DFT results

Ni2AuIn (No. 123) was studied in SevenNet-l3i5 (machine-learned potential), where its VRH shear modulus G equals 36.89 GPa, its E_Hill equals 101.5 GPa, its C11 equals 184.4 GPa, its C12 equals 121.0 GPa, its C13 equals 118.6 GPa and its C33 equals 150.0 GPa.
Rb2TlInTe2 (Pm) was studied in PBEsol+D3(BJ), where its mh* (harmonic average over directions) equals 0.690 m0.
Within PBEsol, AgHg2AlTe4 (I-42m) is found to have a mean atomic volume of 32.1 Å3/atom.
Within PBEsol, Fe4Ni5 (I4/mmm) is found to have a magnetic moment of 1.52 μ_B/atom.
Within r²SCAN, GaSb3As4 (P-3m1) (remark: without LO-TO splitting) is found to have a maximum zone-center phonon frequency (no LO-TO splitting) of 189 cm⁻¹.
Within SCAN, W2MoAl (No. 131) (remark: doubtful: it includes the strain energy of another functional's geometry) is found to have an E_form of -0.13 eV per atom.
Within MACE-MPA-0 (machine-learned potential), ZrWVN2 (No. 9) is found to have a bulk modulus B0 of 236 GPa.
Li3SbS3Te (R3m) was studied in r²SCAN, where its calculated lowest direct bandgap equals 2.018 eV.